Calculated properties

Zr3NiIr2In2Al (space group Amm2) was studied in r2SCAN, where its mean Bader basin volume (Zr) equals 13.8 Å³, its mean Bader basin volume (Ni) equals 19.1 Å³, its mean Bader basin volume (Ir) equals 26.3 Å³, its mean Bader basin volume (In) equals 19.8 Å³ and its mean Bader basin volume (Al) equals 8.6 Å³.

CeTe2S (space group Cmcm) was studied in r2SCAN+rVV10, where its mean Bader basin volume (Ce) equals 20.8 Å³, its mean Bader basin volume (Te) equals 31.7 Å³ and its mean Bader basin volume (S) equals 28.4 Å³.

Within r2SCAN, ScPt2 (space group Pnma) is found to have a mean Bader basin volume (Sc) of 9.5 Å³ and a mean Bader basin volume (Pt) of 19.9 Å³.

tetragonal ordered LaZn2In1.5Ga0.5 (space group P-4m2) was studied in r2SCAN, where its mean Bader basin volume (La) equals 24.5 Å³, its mean Bader basin volume (Zn) equals 18.9 Å³, its mean Bader basin volume (In) equals 24.9 Å³ and its mean Bader basin volume (Ga) equals 21.6 Å³.

Within r2SCAN+rVV10, CsLiTlI3 (space group Cmcm) is found to have a mean Bader basin volume (Cs) of 41.9 Å³, a mean Bader basin volume (Li) of 4.3 Å³, a mean Bader basin volume (Tl) of 32.8 Å³ and a mean Bader basin volume (I) of 57.9 Å³.

Within r2SCAN, tetragonal ZnRh3La2As4 (space group P-4m2) is found to have a mean Bader basin volume (La) of 21.2 Å³, a mean Bader basin volume (Rh) of 18.9 Å³, a mean Bader basin volume (Zn) of 13.9 Å³ and a mean Bader basin volume (As) of 19.1 Å³.

Within r2SCAN, monoclinic InZn2Pd8 (space group C2/m) is found to have a mean Bader basin volume (Pd) of 16.0 Å³, a mean Bader basin volume (Zn) of 11.2 Å³ and a mean Bader basin volume (In) of 14.5 Å³.

CsAgCrCl6 (space group C2) was studied in r2SCAN+U+rVV10, where its mean Bader basin volume (Cs) equals 38.6 Å³, its mean Bader basin volume (Ag) equals 16.8 Å³, its mean Bader basin volume (Cr) equals 9.1 Å³ and its mean Bader basin volume (Cl) equals 30.2 Å³.

Within r2SCAN, tetragonal In2Rh3V (space group P4/mmm) is found to have a mean Bader basin volume (V) of 9.7 Å³, a mean Bader basin volume (Rh) of 17.8 Å³ and a mean Bader basin volume (In) of 15.1 Å³.

Within r2SCAN+U, monoclinic UAg3I2Br6 (space group C2/m) is found to have a mean Bader basin volume (Ag) of 22.6 Å³, a mean Bader basin volume (U) of 18.9 Å³, a mean Bader basin volume (I) of 44.6 Å³ and a mean Bader basin volume (Br) of 36.6 Å³.

RhV3S6 (space group P-1) was studied in r2SCAN, where its mean Bader basin volume (Rh) equals 13.9 Å³, its mean Bader basin volume (V) equals 9.2 Å³ and its mean Bader basin volume (S) equals 20.9 Å³.

hexagonal CuNaK4As2 (space group P63/mmc) was studied in r2SCAN+rVV10, where its mean Bader basin volume (K) equals 25.0 Å³, its mean Bader basin volume (Na) equals 13.4 Å³, its mean Bader basin volume (Cu) equals 30.4 Å³ and its mean Bader basin volume (As) equals 52.8 Å³.

HfNi2P2 (space group P-3m1) was studied in r2SCAN, where its mean Bader basin volume (Hf) equals 12.8 Å³, its mean Bader basin volume (Ni) equals 11.6 Å³ and its mean Bader basin volume (P) equals 17.3 Å³.

Within r2SCAN+U, trigonal GaFeAg2O4 (space group P-3m1) is found to have a mean Bader basin volume (Ag) of 18.0 Å³, a mean Bader basin volume (Fe) of 7.5 Å³, a mean Bader basin volume (Ga) of 7.2 Å³ and a mean Bader basin volume (O) of 11.7 Å³.

Nb2GeB (space group P63/mmc) was studied in r2SCAN, where its mean Bader basin volume (Nb) equals 13.7 Å³, its mean Bader basin volume (Ge) equals 19.8 Å³ and its mean Bader basin volume (B) equals 12.4 Å³.

triclinic C15H15N3O5Zn (space group P-1) was studied in r2SCAN+rVV10, where its mean Bader basin volume (N) equals 13.0 Å³, its mean Bader basin volume (H) equals 5.8 Å³, its mean Bader basin volume (Zn) equals 10.2 Å³, its mean Bader basin volume (C) equals 9.0 Å³ and its mean Bader basin volume (O) equals 16.3 Å³.

Within r2SCAN, La2InSi2 (space group P4/mbm) is found to have a mean Bader basin volume (La) of 23.6 Å³, a mean Bader basin volume (In) of 29.4 Å³ and a mean Bader basin volume (Si) of 25.7 Å³.

Ni2Pt (space group Cmcm) was studied in r2SCAN, where its mean Bader basin volume (Ni) equals 10.3 Å³ and its mean Bader basin volume (Pt) equals 16.5 Å³.

orthorhombic Ag6La5Ca (space group Cmmm) was studied in r2SCAN, where its mean Bader basin volume (Ca) equals 15.5 Å³, its mean Bader basin volume (La) equals 24.9 Å³ and its mean Bader basin volume (Ag) equals 31.3 Å³.

Within r2SCAN, tetragonal Zn2SrBa2 (space group P4/mbm) is found to have a mean Bader basin volume (Ba) of 34.5 Å³, a mean Bader basin volume (Sr) of 36.1 Å³ and a mean Bader basin volume (Zn) of 44.5 Å³.

Within r2SCAN, monoclinic AgSc6C3 (space group P21/m) is found to have a mean Bader basin volume (Sc) of 12.7 Å³, a mean Bader basin volume (Ag) of 34.6 Å³ and a mean Bader basin volume (C) of 19.7 Å³.

CaLaCuSe3 (space group Cmcm) was studied in r2SCAN+rVV10, where its mean Bader basin volume (Ca) equals 14.6 Å³, its mean Bader basin volume (La) equals 21.2 Å³, its mean Bader basin volume (Cu) equals 14.9 Å³ and its mean Bader basin volume (Se) equals 32.7 Å³.

Within r2SCAN, orthorhombic BiInTi4 (space group Cmmm) is found to have a mean Bader basin volume (Ti) of 15.0 Å³, a mean Bader basin volume (In) of 25.1 Å³ and a mean Bader basin volume (Bi) of 28.6 Å³.

Within r2SCAN, colusite TiCu13Sb3S16 is found to have a mean Bader basin volume (Cu) of 13.6 Å³, a mean Bader basin volume (Ti) of 9.3 Å³, a mean Bader basin volume (Sb) of 20.1 Å³ and a mean Bader basin volume (S) of 23.3 Å³.